First-principles data

We ran rev-vdW-DF2//r²SCAN+rVV10 on the etch step (*O)2(*S)SiF + H(g) → (*O)2SiHF + *S• (H• breaking the Si-S back bond, from the Si side; S in place of one of the site's O neighbours) on hydroxylated (101) face of α-cristobalite (SiO2) bearing 4.9 Q³ silanols per nm² (lateral cell size: 1.63 nm²) (remark: not checked against measurements) and found that its binding energy of the reactant to the surface (negative if bound) is -0.08 eV and its product energy relative to the separated reactants is 0.05 eV.